compound & symmetry & case & functional & remark & isotropic ²⁹Si hyperfine coupling a [MHz] & axial ²⁹Si hyperfine coupling b (A∥ = a + 2b) [MHz] \\
\hline
diamond cubic Si & - & Pt substitutional neighboring a Na interstitial, charge 0, spin 1/2, about C1 symmetry, nucleus: Si with 1 Pt at 2.32 Å and 3 Si at 2.33 to 2.38 Å, 2.32 Å from the atom with the most spin & DD-PBE0 on HSE06 geometries & the ground state is unsure; the isotropic part lacks core polarization & -46.8 & -10.9 \\
4H-SiC & - & Si-site Mg neighboring Si-site vanadium, 4H polytype, charge -2, spin 1/2, on the quasi-cubic site of Si and the quasi-cubic site of Si, about C1 symmetry, nucleus: Si with 4 C at 1.85 to 1.89 Å, 3.1 Å from the atom with the most spin & PBEsol on HSE06 geometries & the isotropic part lacks core polarization & -38.2 & -1.61 \\
α-quartz SiO2 & P3221 & Ga on Si's site next to Zr on Si's site, charge 0, spin 1/2, about C1 symmetry, nucleus: Si with 4 O at 1.60 to 1.62 Å, 3.46 Å from the atom with the most spin & DD-PBE0 on HSE06 geometries & HSE06, which gave the structure, may spread the hole too far; the isotropic part lacks core polarization & 4.44 & -0.44 \\